Relaxed structures from a DFT study of P on N's site at the threading edge (a-type) dislocation in GaN (P63mc)

They can include metastable forms and reference structures, such as a clean host or a free molecule. Learned potentials proposed many of the starting structures, and made any amorphous part.

The defect in the dipole's cell (Ga340N339P, charge +1, net moment 1 μB), relaxed in r2SCAN:
680
Lattice="27.1075 0 -0.0001 1.6682 27.6389 -0.0003 0 0 10.3674" pbc="T T T"
Ga 19.456 0.177 0.006
Ga 22.818 0.195 0.003
Ga 16.06 0.328 0.007
Ga 26.228 0.369 0.005
Ga 12.663 0.529 0.005
Ga 2.528 0.554 0.004
Ga 5.92 0.705 0.004
Ga 9.278 0.699 0.004
Ga 17.824 2.942 0.001
Ga 21.138 2.894 0.001
Ga 24.462 2.95 0
Ga 0.73 3.103 0.001
Ga 14.467 3.093 0.001
Ga 4.147 3.3 0.001
Ga 11.062 3.302 0
Ga 7.607 3.469 0.002
Ga 16.742 17.025 0
Ga 13.752 17.232 0.004
Ga 4.56 17.342 -0.001
Ga 7.635 17.407 -0.001
Ga 10.712 17.369 0.001
Ga 18.397 19.769 0.003
Ga 26.991 19.886 0
Ga 15.39 19.964 0.011
Ga 2.948 20.058 0.002
Ga 12.314 20.103 0.006
Ga 6.064 20.154 0.002
Ga 9.196 20.169 0.003
Ga 17.341 22.622 0
Ga 28.224 22.708 0.002
Ga 4.375 22.848 0.002
Ga 14.082 22.794 0.006
Ga 7.615 22.912 0.002
Ga 10.847 22.894 0.004
Ga 22.833 25.038 0.01
Ga 19.31 25.194 0.008
Ga 26.301 25.267 0.009
Ga 15.911 25.403 0.009
Ga 2.591 25.459 0.005
Ga 5.942 25.597 0.003
Ga 9.254 25.638 0.004
Ga 12.563 25.569 0.005
N 21.207 19.601 1.84
N 18.035 8.443 1.948
N 21.16 8.386 1.947
N 24.293 8.419 1.946
N 27.403 8.543 1.944
N 14.944 8.582 1.946
N 3.331 8.759 1.936
N 11.927 8.794 1.935
N 6.154 9.163 1.888
N 9.112 9.186 1.885
N 19.642 11.2 1.939
N 22.702 11.179 1.938
N 16.61 11.336 1.941
N 25.75 11.28 1.938
N 1.646 11.486 1.935
N 13.617 11.539 1.938
N 4.58 11.791 1.921
N 10.685 11.821 1.921
N 7.63 11.927 1.915
N 21.179 13.955 1.928
N 24.196 14.014 1.929
N 18.176 14.083 1.935
N 27.186 14.217 1.933
N 15.193 14.293 1.939
N 3.049 14.479 1.932
N 12.22 14.522 1.935
N 6.092 14.634 1.93
N 9.175 14.647 1.931
N 22.665 16.74 1.915
N 19.72 16.809 1.923
N 25.636 16.936 1.928
N 16.752 17.037 1.94
N 1.504 17.194 1.937
N 13.766 17.254 1.944
N 4.548 17.356 1.938
N 7.634 17.418 1.939
N 10.72 17.384 1.941
N 24.044 19.631 1.919
N 18.354 19.741 1.94
N 26.989 19.902 1.937
N 2.946 20.066 1.943
N 12.312 20.113 1.949
N 6.063 20.157 1.946
N 9.196 20.173 1.948
N 19.457 0.144 1.976
N 22.815 0.169 1.972
N 16.071 0.285 1.971
N 26.225 0.334 1.968
N 2.525 0.519 1.967
N 12.672 0.492 1.97
N 5.921 0.682 1.972
N 9.281 0.675 1.973
N 17.825 2.916 1.966
N 21.135 2.872 1.965
N 24.459 2.925 1.964
N 0.729 3.071 1.964
N 14.471 3.06 1.966
N 4.147 3.265 1.969
N 11.066 3.266 1.97
N 7.608 3.458 1.983
N 19.521 5.626 1.958
N 22.772 5.621 1.957
N 16.261 5.709 1.959
N 26.048 5.696 1.958
N 2.269 5.854 1.962
N 12.95 5.872 1.963
N 5.689 6.124 1.974
N 9.539 6.148 1.973
N 15.382 19.978 1.952
P 21.172 21.511 2.004
N 24.962 22.503 1.954
N 17.356 22.592 1.967
N 28.234 22.699 1.955
N 4.377 22.837 1.955
N 14.083 22.784 1.961
N 7.616 22.903 1.956
N 10.847 22.885 1.959
N 22.839 25.026 1.986
N 19.341 25.13 1.977
N 26.304 25.239 1.972
N 2.592 25.429 1.964
N 15.925 25.363 1.972
N 12.569 25.547 1.968
N 5.942 25.574 1.964
N 9.255 25.619 1.966
Ga 19.472 2.011 2.596
Ga 22.806 2.026 2.595
Ga 16.116 2.139 2.595
Ga 26.181 2.171 2.596
Ga 12.725 2.337 2.598
Ga 2.477 2.355 2.598
Ga 5.905 2.539 2.601
Ga 9.306 2.535 2.601
Ga 21.145 4.721 2.592
Ga 17.871 4.766 2.592
Ga 24.426 4.769 2.592
Ga 0.642 4.904 2.593
Ga 14.564 4.902 2.592
Ga 4.035 5.098 2.599
Ga 11.182 5.106 2.597
Ga 7.603 5.321 2.636
Ga 19.579 7.468 2.593
Ga 22.738 7.462 2.592
Ga 25.892 7.534 2.592
Ga 16.439 7.55 2.593
Ga 1.903 7.675 2.593
Ga 13.342 7.697 2.593
Ga 4.927 7.885 2.593
Ga 10.335 7.906 2.592
Ga 21.167 10.219 2.591
Ga 18.085 10.278 2.592
Ga 24.257 10.252 2.591
Ga 15.044 10.423 2.591
Ga 27.319 10.38 2.59
Ga 3.219 10.596 2.587
Ga 12.05 10.632 2.587
Ga 6.136 10.954 2.586
Ga 9.134 10.972 2.585
Ga 19.644 13.021 2.589
Ga 22.705 12.998 2.588
Ga 25.752 13.108 2.587
Ga 16.62 13.168 2.59
Ga 1.644 13.322 2.586
Ga 13.633 13.378 2.588
Ga 4.61 13.601 2.588
Ga 10.664 13.629 2.589
Ga 7.636 13.723 2.588
Ga 21.177 15.754 2.588
Ga 24.217 15.826 2.581
Ga 18.163 15.901 2.587
Ga 27.203 16.048 2.585
Ga 15.19 16.126 2.592
Ga 3.072 16.304 2.589
Ga 12.204 16.345 2.593
Ga 6.106 16.45 2.59
Ga 9.167 16.462 2.591
Ga 22.669 18.529 2.575
Ga 19.725 18.603 2.582
Ga 25.607 18.756 2.587
Ga 16.789 18.86 2.603
Ga 1.466 19.026 2.59
Ga 13.801 19.085 2.597
Ga 4.529 19.182 2.591
Ga 7.632 19.244 2.592
Ga 10.735 19.21 2.594
Ga 26.687 21.712 2.591
Ga 15.633 21.796 2.593
Ga 2.795 21.889 2.589
Ga 12.428 21.941 2.593
Ga 6.014 21.986 2.59
Ga 9.223 22.004 2.592
Ga 21.07 24.255 2.601
Ga 24.66 24.309 2.607
Ga 17.556 24.426 2.603
Ga 28.062 24.518 2.595
Ga 14.193 24.617 2.597
Ga 4.302 24.667 2.593
Ga 7.606 24.738 2.593
Ga 10.89 24.722 2.595
Ga 22.815 26.915 2.602
Ga 19.397 27.01 2.593
Ga 26.233 27.074 2.598
Ga 15.989 27.208 2.597
Ga 2.533 27.26 2.596
Ga 5.921 27.415 2.595
Ga 12.605 27.392 2.596
Ga 9.265 27.466 2.596
Ga 7.638 8.444 2.715
Ga 23.596 21.358 2.683
Ga 18.788 21.482 2.652
N 16.449 7.545 4.538
N 19.582 7.467 4.54
N 22.735 7.463 4.539
N 25.884 7.532 4.537
N 1.885 7.666 4.531
N 13.364 7.685 4.532
N 4.895 7.859 4.521
N 10.374 7.878 4.52
N 7.643 8.149 4.508
N 21.166 10.211 4.533
N 24.26 10.242 4.532
N 18.081 10.266 4.533
N 15.04 10.405 4.533
N 27.327 10.362 4.53
N 3.23 10.576 4.526
N 12.044 10.614 4.527
N 6.154 10.91 4.503
N 9.122 10.93 4.501
N 19.635 13.008 4.526
N 22.709 12.985 4.524
N 25.77 13.084 4.524
N 16.608 13.15 4.53
N 1.665 13.299 4.526
N 13.621 13.359 4.531
N 4.629 13.576 4.519
N 10.652 13.606 4.521
N 7.639 13.701 4.515
N 21.172 15.736 4.514
N 24.24 15.79 4.51
N 18.152 15.886 4.522
N 27.222 16.022 4.524
N 15.188 16.116 4.535
N 3.088 16.283 4.527
N 12.198 16.328 4.532
N 6.114 16.435 4.527
N 9.166 16.448 4.528
N 22.684 18.457 4.477
N 19.748 18.597 4.499
N 25.613 18.722 4.516
N 16.833 18.871 4.543
N 1.47 19.009 4.533
N 13.814 19.072 4.542
N 4.533 19.173 4.535
N 7.635 19.237 4.537
N 10.74 19.201 4.539
N 2.791 21.894 4.547
N 6.013 21.991 4.547
N 9.226 22.007 4.548
N 19.472 2.026 4.56
N 22.804 2.041 4.56
N 16.114 2.169 4.557
N 26.179 2.2 4.557
N 2.476 2.388 4.56
N 12.724 2.368 4.561
N 5.907 2.561 4.57
N 9.305 2.556 4.57
N 21.145 4.732 4.55
N 17.874 4.779 4.551
N 24.423 4.784 4.55
N 0.636 4.927 4.551
N 14.571 4.922 4.551
N 4.03 5.125 4.56
N 11.188 5.13 4.56
N 7.608 5.331 4.594
N 23.529 21.344 4.57
N 18.863 21.581 4.592
N 26.674 21.714 4.551
N 15.649 21.801 4.554
N 12.435 21.942 4.551
N 20.998 24.226 4.567
N 24.63 24.33 4.575
N 17.551 24.455 4.569
N 28.05 24.543 4.56
N 14.196 24.633 4.561
N 4.299 24.688 4.555
N 10.893 24.735 4.557
N 7.607 24.754 4.555
N 22.798 26.906 4.575
N 19.39 27.047 4.559
N 26.227 27.103 4.563
N 15.987 27.242 4.562
N 2.531 27.292 4.559
N 5.923 27.441 4.561
N 12.604 27.416 4.562
N 9.266 27.486 4.562
Ga 19.456 0.18 5.191
Ga 22.818 0.195 5.191
Ga 16.054 0.339 5.191
Ga 26.228 0.369 5.189
Ga 12.661 0.532 5.189
Ga 2.528 0.554 5.188
Ga 5.92 0.706 5.188
Ga 9.277 0.699 5.188
Ga 17.823 2.944 5.185
Ga 21.138 2.895 5.185
Ga 24.462 2.95 5.184
Ga 0.73 3.103 5.184
Ga 14.465 3.096 5.184
Ga 4.147 3.3 5.185
Ga 11.061 3.303 5.184
Ga 7.607 3.47 5.186
Ga 19.524 5.636 5.181
Ga 22.773 5.631 5.181
Ga 16.264 5.72 5.179
Ga 26.045 5.708 5.179
Ga 2.263 5.867 5.174
Ga 12.954 5.885 5.173
Ga 5.691 6.151 5.171
Ga 9.531 6.179 5.169
Ga 18.035 8.433 5.182
Ga 21.161 8.379 5.182
Ga 24.294 8.411 5.181
Ga 27.402 8.529 5.181
Ga 14.948 8.566 5.182
Ga 3.325 8.739 5.18
Ga 11.936 8.773 5.179
Ga 6.189 9.107 5.159
Ga 9.083 9.13 5.157
Ga 19.637 11.181 5.182
Ga 22.706 11.16 5.181
Ga 16.599 11.313 5.182
Ga 25.763 11.256 5.18
Ga 1.661 11.461 5.178
Ga 13.607 11.515 5.18
Ga 4.603 11.762 5.174
Ga 10.666 11.792 5.175
Ga 7.633 11.902 5.172
Ga 21.177 13.923 5.182
Ga 24.218 13.976 5.179
Ga 18.159 14.053 5.182
Ga 27.21 14.19 5.178
Ga 15.176 14.27 5.183
Ga 3.072 14.454 5.178
Ga 12.201 14.498 5.182
Ga 6.102 14.617 5.178
Ga 9.168 14.63 5.179
Ga 22.701 16.66 5.174
Ga 19.701 16.753 5.183
Ga 25.662 16.907 5.177
Ga 16.743 17.023 5.191
Ga 1.524 17.171 5.18
Ga 13.752 17.231 5.188
Ga 4.559 17.341 5.182
Ga 7.635 17.407 5.183
Ga 10.712 17.368 5.185
Ga 24.053 19.623 5.155
Ga 18.402 19.755 5.218
Ga 26.988 19.885 5.181
Ga 15.39 19.964 5.198
Ga 2.948 20.058 5.184
Ga 12.314 20.103 5.191
Ga 6.064 20.154 5.185
Ga 9.196 20.169 5.187
Ga 24.925 22.483 5.177
Ga 17.295 22.635 5.222
Ga 28.229 22.708 5.18
Ga 4.377 22.848 5.185
Ga 14.073 22.795 5.193
Ga 7.615 22.912 5.186
Ga 10.844 22.894 5.188
Ga 22.835 25.034 5.209
Ga 19.286 25.231 5.207
Ga 26.301 25.268 5.195
Ga 15.902 25.41 5.195
Ga 2.592 25.459 5.189
Ga 5.942 25.597 5.187
Ga 9.253 25.638 5.188
Ga 12.56 25.571 5.19
Ga 21.269 19.278 5.348
Ga 20.444 22.529 5.311
N 17.824 2.92 7.15
N 21.135 2.873 7.148
N 24.456 2.921 7.149
N 0.727 3.069 7.148
N 14.466 3.068 7.149
N 19.522 5.626 7.141
N 22.772 5.62 7.141
N 16.26 5.711 7.143
N 26.047 5.693 7.142
N 2.269 5.852 7.146
N 12.948 5.875 7.146
N 18.034 8.442 7.131
N 21.16 8.385 7.131
N 24.294 8.416 7.13
N 27.404 8.539 7.128
N 14.943 8.582 7.129
N 3.331 8.758 7.12
N 11.927 8.796 7.119
N 6.154 9.163 7.071
N 9.111 9.187 7.069
N 19.641 11.197 7.123
N 22.703 11.173 7.121
N 16.608 11.334 7.124
N 25.754 11.271 7.12
N 1.649 11.482 7.119
N 13.617 11.541 7.122
N 4.581 11.79 7.104
N 10.685 11.822 7.104
N 7.631 11.927 7.099
N 21.178 13.945 7.113
N 24.206 13.991 7.111
N 18.171 14.077 7.119
N 27.192 14.208 7.117
N 15.194 14.299 7.125
N 3.051 14.478 7.116
N 12.22 14.523 7.119
N 6.093 14.634 7.114
N 9.175 14.647 7.115
N 22.693 16.681 7.092
N 19.707 16.789 7.107
N 25.651 16.913 7.112
N 16.758 17.054 7.129
N 1.51 17.191 7.12
N 13.766 17.255 7.127
N 4.551 17.356 7.122
N 7.635 17.418 7.123
N 10.721 17.383 7.125
N 21.262 19.521 7.146
N 24.081 19.565 7.077
N 18.387 19.794 7.134
N 27.001 19.897 7.123
N 15.385 19.984 7.136
N 2.953 20.067 7.126
N 12.314 20.113 7.134
N 6.066 20.158 7.129
N 9.197 20.173 7.131
N 20.517 22.452 7.146
N 24.982 22.497 7.135
N 28.245 22.702 7.136
N 4.381 22.838 7.138
N 14.072 22.786 7.147
N 7.616 22.903 7.14
N 10.844 22.886 7.142
N 2.59 25.429 7.148
N 5.941 25.575 7.148
N 9.254 25.62 7.15
N 19.451 0.151 7.159
N 22.805 0.157 7.159
N 16.057 0.308 7.155
N 26.221 0.33 7.152
N 2.524 0.519 7.151
N 12.666 0.499 7.154
N 5.92 0.683 7.156
N 9.279 0.677 7.157
N 4.146 3.264 7.153
N 11.063 3.269 7.154
N 7.608 3.459 7.167
N 5.689 6.123 7.157
N 9.538 6.149 7.156
N 17.305 22.615 7.163
N 22.793 24.989 7.178
N 19.297 25.202 7.166
N 26.293 25.23 7.158
N 15.909 25.38 7.155
N 12.564 25.55 7.152
Ga 22.681 18.474 7.743
Ga 19.751 18.613 7.747
Ga 18.894 21.593 7.743
Ga 19.473 2.013 7.779
Ga 22.801 2.018 7.778
Ga 16.11 2.151 7.78
Ga 26.178 2.168 7.779
Ga 12.722 2.342 7.782
Ga 2.476 2.355 7.782
Ga 5.905 2.539 7.785
Ga 9.304 2.537 7.784
Ga 21.145 4.721 7.776
Ga 17.871 4.768 7.776
Ga 24.425 4.766 7.776
Ga 0.642 4.902 7.777
Ga 14.562 4.907 7.776
Ga 4.035 5.097 7.782
Ga 11.18 5.108 7.781
Ga 7.602 5.322 7.819
Ga 19.579 7.468 7.776
Ga 22.738 7.461 7.776
Ga 25.892 7.531 7.776
Ga 16.439 7.551 7.777
Ga 1.904 7.673 7.777
Ga 13.341 7.698 7.777
Ga 4.928 7.884 7.777
Ga 10.335 7.907 7.776
Ga 21.167 10.217 7.774
Ga 24.258 10.249 7.774
Ga 18.084 10.277 7.776
Ga 15.043 10.422 7.775
Ga 27.322 10.375 7.774
Ga 3.221 10.594 7.771
Ga 12.05 10.634 7.771
Ga 6.137 10.953 7.769
Ga 9.135 10.972 7.769
Ga 19.641 13.018 7.772
Ga 22.707 12.993 7.77
Ga 25.76 13.095 7.77
Ga 16.618 13.166 7.773
Ga 1.649 13.317 7.77
Ga 13.634 13.381 7.772
Ga 4.612 13.6 7.772
Ga 10.665 13.63 7.773
Ga 7.637 13.723 7.772
Ga 21.177 15.75 7.761
Ga 24.233 15.798 7.766
Ga 18.16 15.898 7.769
Ga 27.216 16.036 7.77
Ga 15.195 16.137 7.775
Ga 3.077 16.302 7.772
Ga 12.206 16.346 7.776
Ga 6.108 16.449 7.774
Ga 9.168 16.462 7.775
Ga 25.639 18.722 7.774
Ga 16.82 18.893 7.781
Ga 1.478 19.023 7.773
Ga 13.808 19.087 7.78
Ga 4.534 19.182 7.775
Ga 7.634 19.243 7.775
Ga 10.737 19.21 7.777
Ga 26.72 21.709 7.778
Ga 15.634 21.805 7.782
Ga 2.803 21.889 7.774
Ga 12.425 21.942 7.777
Ga 6.015 21.986 7.774
Ga 9.223 22.004 7.776
Ga 20.974 24.198 7.76
Ga 24.635 24.298 7.789
Ga 17.544 24.443 7.778
Ga 28.058 24.52 7.778
Ga 14.189 24.62 7.779
Ga 4.302 24.668 7.776
Ga 7.606 24.738 7.777
Ga 10.889 24.722 7.778
Ga 22.794 26.889 7.779
Ga 19.383 27.034 7.783
Ga 26.226 27.068 7.781
Ga 15.983 27.219 7.781
Ga 2.532 27.26 7.78
Ga 5.921 27.416 7.779
Ga 12.603 27.395 7.78
Ga 9.264 27.466 7.78
Ga 7.639 8.444 7.899
Ga 23.767 21.24 7.864
N 19.472 2.025 9.745
N 22.803 2.04 9.742
N 16.116 2.164 9.744
N 26.178 2.199 9.74
N 2.476 2.387 9.744
N 12.725 2.366 9.746
N 21.145 4.731 9.734
N 17.874 4.778 9.735
N 24.423 4.783 9.733
N 0.636 4.926 9.735
N 14.572 4.92 9.736
N 4.03 5.124 9.744
N 11.188 5.13 9.744
N 16.449 7.544 9.722
N 19.582 7.467 9.724
N 22.735 7.462 9.723
N 25.885 7.531 9.72
N 1.886 7.666 9.715
N 13.364 7.683 9.716
N 4.895 7.859 9.705
N 10.374 7.878 9.704
N 7.643 8.149 9.692
N 21.166 10.21 9.717
N 24.261 10.241 9.715
N 18.08 10.265 9.717
N 15.039 10.403 9.716
N 27.328 10.361 9.714
N 3.23 10.576 9.71
N 12.044 10.613 9.71
N 6.154 10.91 9.687
N 9.122 10.93 9.685
N 19.633 13.005 9.71
N 22.71 12.983 9.708
N 16.605 13.147 9.714
N 25.772 13.081 9.709
N 1.665 13.299 9.71
N 13.62 13.359 9.714
N 4.629 13.576 9.703
N 10.652 13.606 9.705
N 7.639 13.701 9.699
N 21.172 15.732 9.697
N 24.245 15.783 9.699
N 18.146 15.877 9.707
N 27.223 16.023 9.709
N 15.186 16.117 9.718
N 3.089 16.284 9.711
N 12.197 16.328 9.716
N 6.114 16.435 9.711
N 9.166 16.448 9.712
N 22.725 18.429 9.663
N 19.71 18.565 9.677
N 25.613 18.728 9.706
N 16.829 18.874 9.723
N 1.471 19.009 9.717
N 13.814 19.072 9.726
N 4.533 19.173 9.719
N 7.635 19.237 9.721
N 10.74 19.201 9.723
N 23.512 21.334 9.698
N 18.907 21.578 9.723
N 26.664 21.715 9.736
N 15.663 21.8 9.748
N 2.788 21.894 9.732
N 12.44 21.943 9.736
N 6.013 21.992 9.731
N 9.227 22.007 9.732
N 28.048 24.541 9.742
N 14.2 24.633 9.745
N 4.299 24.687 9.739
N 10.894 24.735 9.741
N 7.608 24.754 9.739
N 26.225 27.101 9.745
N 15.989 27.238 9.748
N 2.531 27.292 9.743
N 5.923 27.441 9.744
N 12.605 27.415 9.747
N 9.266 27.486 9.746
N 5.907 2.561 9.754
N 9.305 2.556 9.754
N 7.608 5.33 9.778
N 21.007 24.202 9.752
N 24.624 24.328 9.754
N 17.56 24.452 9.753
N 22.796 26.906 9.753
N 19.396 27.032 9.755
Ga 6.189 9.107 10.343
Ga 9.083 9.13 10.341
Ga 20.618 22.399 10.286
Ga 19.524 5.635 10.365
Ga 22.773 5.631 10.364
Ga 16.264 5.719 10.362
Ga 26.045 5.708 10.362
Ga 2.263 5.867 10.358
Ga 12.955 5.884 10.357
Ga 5.691 6.151 10.355
Ga 9.532 6.178 10.352
Ga 18.035 8.432 10.366
Ga 21.161 8.379 10.365
Ga 24.294 8.41 10.365
Ga 27.402 8.529 10.365
Ga 14.948 8.565 10.366
Ga 3.325 8.739 10.364
Ga 11.936 8.772 10.363
Ga 19.636 11.179 10.366
Ga 22.707 11.159 10.365
Ga 16.598 11.311 10.366
Ga 25.764 11.255 10.365
Ga 1.661 11.462 10.362
Ga 13.606 11.515 10.363
Ga 4.604 11.762 10.358
Ga 10.666 11.792 10.358
Ga 7.633 11.902 10.356
Ga 21.177 13.92 10.362
Ga 18.156 14.047 10.366
Ga 24.22 13.971 10.364
Ga 27.211 14.19 10.362
Ga 15.176 14.27 10.365
Ga 3.072 14.455 10.362
Ga 12.201 14.498 10.365
Ga 6.102 14.617 10.362
Ga 9.168 14.63 10.363
Ga 22.703 16.644 10.363
Ga 19.696 16.738 10.362
Ga 25.662 16.908 10.362
Ga 1.525 17.172 10.365
Ga 21.262 19.269 10.362
Ga 24.053 19.62 10.364
Ga 24.909 22.487 10.366
